According to DD-PBE0 on HSE06 geometries, the (Mg(Si) + Mg(Si)) complex in 4H-SiC (4H polytype, charge -1, spin 3/2, on the hexagonal site of Si and the quasi-cubic site of Si, about C1 symmetry, nucleus: Si with 4 C at 1.81 to 1.89 Å, 3.89 Å from the atom with the most spin) (remark: the isotropic part lacks core polarization) has a ²⁹Si isotropic hf coupling (A_xx + A_yy + A_zz)/3 of 10.0 MHz and a ²⁹Si anisotropic HFCC A_aniso (A∥ = A_iso + 2A_aniso) of -0.47 MHz. According to binary-encounter-Bethe (BEB) theory on G0W0 levels//ωB97X-D3(BJ), gaseous ZrCl4(CO) (name: carbonyltetrachlorozirconium) (remark: not checked against measurements) has a peak value of the total electron ionisation cross-section Q_ion of 20.3 Å² and an incident electron energy at maximum ionization cross section of 72 eV. According to rev-vdW-DF2, a stack of α-In2Se3-type In2S3 (fourfold side up), α-In2Se3-type In2S3 (fourfold side up) and α-In2Se3-type In2S3 (fourfold side down) (bottom to top) in AcBbA BaCcB CaAbC stacking (site order: bottom to top, uppercase = anion) (remark: not checked against measurements; rough, as the gap is nearly or fully closed; this method probably binds layers somewhat too strongly) has an interlayer binding energy per interface of 16.03 meV Å⁻². According to optB86b-vdW on r2SCAN geometries, vacancy-mediated migration of lanthanum in Al3Ru2 (I4/mmm, tetragonal) (substitutional on the Al site, paired with an Al vacancy, chemical potentials limited by the elemental phases or spontaneous vacancy formation, competing compounds neglected) (remark: the same calculation in r2SCAN missed its lab check; diffusion in real samples may be far faster) has a diffusion activation energy at the equilibrium vacancy concentration under Ru-rich conditions of 2.82 eV and a diffusion activation energy at the equilibrium vacancy concentration under Al-rich conditions of 3.93 eV. According to r2SCAN ΔSCF, an O atom (neighbours In at 2.12 Å (which has 5 O), In at 2.17 Å (5 O), In at 2.22 Å (6 O)) in In-Zn-O in the amorphous phase (In:Zn at. ratio 5:1) (quenched, defect-free, sample ID 6) (remark: not checked against measurements; a learned potential made the glass) has a core-electron binding energy shift ΔCEBE of O 1s from the O mean in the defect-free film of 0.17 eV. According to r2SCAN meta-GGA, H at an interstitial site in amorphous In-Ga-Sn oxide (In:Ga:Sn = 4:1:1 at. ratio) (charge state -1, H forms a hydroxyl on an O with three In neighbours (2.17, 2.21, 2.51 Å), nearest other O 1.81 Å from H) (remark: a learned potential made the glass; this method's wavenumbers just missed their lab check) has a harmonic O–H bond-stretching wavenumber of 3535 cm⁻¹, a d_O-H of 0.974 angstrom and a Bader net charge on hydrogen of 0.59 e. At the HISS level, interstitial N in C (Fd-3m) (net spin 0 μB at charge +1 and 1 μB at charge 0) shows a mass-weighted atomic displacement between the relaxed +1 and 0 charge states of 0.33 amu^½ Å and a ΔR_max between charge states +1 and 0 of 0.03 angstrom. According to HSE06 hybrid DFT, an O vacancy near the interface of amorphous HfO2 on amorphous SiO2 (1.4 Å into the amorphous SiO2 from interface 2, total charge +1, reaction: H in the O vacancy → the vacancy + H on a nearby anion) (remark: one path at one site in one model; an end point may not be fully relaxed; may include a change elsewhere in the stack; the reactants have a lower arrangement; not checked against measurements) has a reaction energy (negative = exothermic) of 0.87 eV. At the r2SCAN ΔSCF on HSE06 geometries level, an added O atom (bonded to 2 Si at 1.66 to 1.98 Å and 1 Al at 1.91 Å; 0.4 Å into the amorphous SiO2 from the interface) at interstitial O (charge -2; 0.4 Å into the amorphous SiO2 from the interface) in a stack of all-amorphous Al2O3-on-SiO2 stack (remark: atoms' shifts narrowly missed their lab check; one small model of the interface; includes a wider rearrangement of the stack; atoms move off their sites; a lower structure may be missing; includes this model's interface dipole; not converged with the cell's size) shows an O 1s CLS vs. mean BE inside defect-free a-Al2O3 of -0.85 eV. At the r2SCAN+rVV10//rev-vdW-DF2 level, the bond-breaking step that turns adsorbed CH3CH2CH3 into adsorbed CH3CHCH3 plus hydrogen adatom on Si/Ti-terminated Ti5Si3(0001) (remark: not checked against measurements; run without spin, with rev-vdW-DF2's change with spin added; the program warned about an electronic state) shows a ΔE_rxn (species adsorbed separately) of -1.88 eV. At the DD-r2SCAN level, Re on Ga's site in zinc-blende GaP (F-43m) (net spin 0 μB at charge 0 and 1 μB at charge -1) (remark: such values missed their lab check) shows a PL band width W(0 K) for electron capture by the 0 state of 0.13 eV and an emission bandwidth at 0 K for hole capture by a center of charge -1 of 0.14 eV. At the HSE06 at r2SCAN's lattice level, P on Si's site next to interstitial H in ZrSiO4 (I41/amd) (charge -2, C1 symmetry, local vibrational mode: the highest of 2, mainly a stretch of P-H) (remark: the structure may be metastable in r2SCAN) shows a harmonic frequency ω of 2598 cm⁻¹. At the r2SCAN+rVV10 level, Tm-substituted polar orthorhombic HfO2 with Tm on 6.25% of cation sites and 1.56% of the O sites vacant to compensate it (cell relaxed to zero stress, single Hf30Tm2O63 SQS, all units switched together via the tetragonal structure) (remark: not checked against measurements; the tetragonal structure is distorted) shows an energy barrier for polarization reversal of 66.0 meV per formula unit, an E_reversed − E_initial (dopants fixed in place) of 14.3 meV per formula unit and a P_s = ΔP/2 along the c axis of 49.6 μC/cm2. At the r2SCAN meta-GGA level, yttrium impurity at the CSL Σ7 (21-30)[0001] symmetric tilt boundary in close-packed hexagonal ruthenium (preferred segregation site, areal solute density 1/0.61 nm⁻²) shows a r_min(Y–Ru) measured from the solute of 2.80 angstrom, a Bader charge on the Y solute atom of 1.63 e and an Y solute Voronoi volume of 18.3 Å3. At the r2SCAN meta-GGA level, a Ga atom (bonded to 4 O; 3.97 Å from the defect) at interstitial H (charge +1; as a hydroxyl; nearest metals Ga at 2.3 Å, In at 2.6 Å, In at 2.8 Å, Ga at 3.1 Å and In at 3.2 Å) in In-Ga-Zn oxide (amorphous, 2:1:1 metal atomic ratio) (remark: not checked against measurements; a learned potential made the glass; includes a lasting rearrangement of the glass; without the cell's charged background, about 0.2 eV higher per unit of positive charge; with the core hole its sign may differ) shows an initial-state contribution to the Ga 1s binding energy shift from the average over Ga atoms in the defect-free film of 0.01 eV and a Ga 1s BE shift (initial state only, same atom, defective minus pristine) of -0.04 eV. According to r2SCAN ΔSCF on HSE06 geometries, a Zr atom (bonded to 7 O at 2.10 to 2.27 Å; 2.8 Å from the defect's centre; 4.1 Å into the orthorhombic Hf0.5Zr0.5O2 from the interface) at interstitial H (charge +1; 3.9 Å into the orthorhombic Hf0.5Zr0.5O2 from the interface) in a stack of interface model of orthorhombic Hf0.5Zr0.5O2(100) on a-SiO2 (remark: atoms' shifts narrowly missed their lab check; one small model of the interface; the alloy is an ordered stand-in) has a Zr 3d core-level shift relative to the same atom in the defect-free structure of 0.19 eV. At the optB88-vdW//rev-vdW-DF2 level, Al(N(CH3)3) adsorbed on Al-terminated D023-ZrAl3(110) (remark: the same calculation in rev-vdW-DF2 missed its lab check) shows a formation energy relative to Al(s), CH4(g), NH3(g) and H2(g) of 1.76 eV. According to DD-PBE0 + transition-state theory with r2SCAN prefactors, an O vacancy in amorphous Ga-Zn oxide (Ga:Zn = 2:1) (168-atom sample no. 7) (remark: a learned potential made the glass; not checked against measurements; corrected for the glass's own relaxation) has a log10 of the frequency factor D_0 for diffusion in cm²/s, charge +2, 100–400 °C of -1.3. At the r2SCAN meta-GGA level, a Zn atom (bonded to 4 O; 3.53 Å from the defect) at interstitial H (charge +1; as a hydroxyl; nearest metals Zn at 2.3 Å, Zn at 2.4 Å, In at 2.7 Å, Zn at 2.9 Å and Zn at 3.2 Å) in In-Zn-O in the amorphous phase (In:Zn at. ratio 1:3) (remark: such values missed their lab check; a learned potential made the glass; includes a lasting rearrangement of the glass) shows a ⁶⁷Zn C_Q of 18.6 MHz and an EFG asymmetry parameter η of 0.19. According to optB88-vdW//rev-vdW-DF2, Rh(CH2CHCH2)(CO)2 adsorbed on Si-terminated MnP-type RhSi(011) (axes b < a < c) precovered with 7.6 CH3 per nm² (1.58 nm² surface supercell) (remark: the search may have missed a lower arrangement of the layer; a rough estimate, and no saddle; the path's top lies elsewhere) has an energy required to push the molecule through the adsorbed layer, relative to the gas of 0.38 eV. According to transition-state theory on RPBE//r2SCAN+rVV10, the ligand transfer F* + SiHCl3 → Cl* + SiHFCl2, which hands Cl to a top La atom (originally bonded to 9 F) on LaF3(0001) (surface unit cell of 1.33 nm²) (remark: r2SCAN+rVV10 missed its lab check on barriers; a higher saddle may lie on the way; other bonds change too) has a log10 of the rate per empty site in s⁻¹ for gas-phase reactant at 1 Torr crossing the barrier at 150 °C of -6.5, a log10 of the rate per empty site in s⁻¹ for gas-phase reactant at 1 Torr crossing the barrier at 250 °C of -5.1 and a log10 of the rate per empty site in s⁻¹ for gas-phase reactant at 1 Torr crossing the barrier at 350 °C of -4.1. At the DD-RSH-CAM level, Au on Zn's site in MgZnO2 (Pmc21) (an ordered alloy) (remark: this method missed its lab check on levels) shows a PL band width W(300 K) for electron capture by the +1 state of 0.90 eV. According to r2SCAN meta-GGA, N-on-O substitutional defect near the amorphous Al2O3/amorphous InGa3Zn2O8 heterointerface (z = 2.5 Å into a-InGa3Zn2O8 (z = 0 at interface 1), bonding neighbors: 2 Ga, 2 Zn) (remark: one site in one model; one charge is only metastable; the glass itself may hold the carrier; includes a wider rearrangement of the stack; not converged with the cell's size; an unsure charge correction; the same calculation in HSE06 missed its lab check) has a thermodynamic transition level ε(+5/+4) relative to the valence band maximum of amorphous InGa3Zn2O8 of 2.11 eV. According to harmonic transition-state theory on r2SCAN+rVV10//rev-vdW-DF2, *(CH3)3CNH2 → *(CH3)3CNH + *H on PF3*-precovered Mo(110), 3.6 PF3* nm⁻² (1.12 nm² surface supercell) (remark: the same calculation in rev-vdW-DF2 missed its lab check on clean surfaces' barriers; may be too fast, as any rise to the separated fragments isn't counted) has a 200 °C forward rate constant, log10(k/s⁻¹) of 5.6, a 300 °C forward rate constant, log10(k/s⁻¹) of 6.9 and a 400 °C forward rate constant, log10(k/s⁻¹) of 7.8. According to one-shot HSE06 on r2SCAN+rVV10 orbitals and geometries, a free-standing (001) film of 6 cation layers cut from monoclinic (P21/c) ZrO2 (2×1 cell, bare, doped with 1 Ge for Zr per 54 Å² cell, dopants in the outermost cation layer) (remark: not checked against measurements) has a solution energy (rutile GeO2 consumed, monoclinic ZrO2 formed) of -0.709 eV per Ge. At the ωB97X-D3(BJ) level, the reactant complex of the gas-phase ligand exchange Ir(cod)Cp + AlH3 → IrH(cod) + AlH2Cp (singlet; cod: 1,5-cyclooctadiene) shows an Ir-C bond length (bond that breaks during the reaction) of 2.21 angstrom, a Mayer bond order for the iridium–carbon bond that undergoes cleavage in the reaction of 2.06, an Al-H bond length (bond that breaks during the reaction) of 1.61 angstrom, a Mayer bond order for the aluminum–hydrogen bond that undergoes cleavage in the reaction of 0.95, an Ir–H distance (bond formed in the reaction) of 3.42 angstrom and a MBO of the Ir–H bond that forms in the reaction of 0.00. At the HSE06 on r2SCAN geometries level, ZnTe (F-43m, cubic) (stretched along [111], otherwise unconstrained) (remark: on a coarse k-mesh that may miss the band edges) shows a band gap at the r2SCAN maximum stress of 1.39 eV. According to r2SCAN meta-GGA, a Zn atom (bonded to 4 O; 3.42 Å from the defect) at interstitial H (charge -1; as a hydroxyl; nearest metals Zn at 2.5 Å, Ga at 2.5 Å, Zn at 2.5 Å, Ga at 2.7 Å and Zn at 3.0 Å) in In-Ga-Zn oxide (amorphous, 1:3:6 metal atomic ratio) (remark: not checked against measurements; a learned potential made the glass; metals trap two of the electrons, and in HSE06 such forms are almost never as stable as charge +1; includes a lasting rearrangement of the glass; without the cell's charged background, about 0.2 eV higher per unit of positive charge; with the core hole its sign may differ) has an initial-state contribution to the Zn 1s binding energy shift from the average over Zn atoms in the defect-free film of 0.32 eV and a Zn 1s BE shift (initial state only, same atom, defective minus pristine) of 0.03 eV. According to r2SCAN+rVV10, Hf/C co-doped Al0.67Sc0.33N (4.17% Hf on metal sites, 4.17% C on anion sites) constrained to the flat-layered hexagonal geometry (zero stress, one Al30Sc16Hf2C2N46 special quasirandom structure (SQS)) has a cell volume divided by the number of cation sites of 22.30 Å3 and a c-to-a ratio of 1.256. At the LC-ωPBE-D3(BJ)/SMD//B3LYP-D4 level, Si-Si bond cleavage at SiH(OH)-SiH2 in the ring SiH(OH)(SiH2)5 by OH⁻ in aqueous solution (a-Si cluster model) (associative attack at 1 molar etchant, with 3 more water molecules included explicitly) (remark: this method missed its lab check) shows a product-complex free energy at 25 °C, referenced to the free reactants of -83.7 kJ/mol. At the DD-r2SCAN level, V(O) in theta-Al2O3 (at the O site with 3 Al neighbors (average distance 1.83 Å), spin moment 1 μB in the +1 charge state and 0 μB in the 0 charge state, with the 0 charge state in a metastable structure) (remark: one charge is never the lowest (negative U)) shows a mass-weighted atomic displacement between the relaxed +1 and 0 charge states of 2.17 amu^½ Å and a ΔR_max between charge states +1 and 0 of 0.25 angstrom. At the RPBE level, diffusion of the interstitial N along the coincidence interface of tetragonal WSi2(110) with Si-terminated 3C-SiC(111) (coincidence-site match of 4:9 surface cells, θ = 0.2°, SiC strain -1.7%, -2.5%) (remark: the same calculation in r2SCAN missed its lab check; an idealized interface) shows an E_segr vs the same defect in bulk WSi2 (<0 = bound) of -3.57 eV.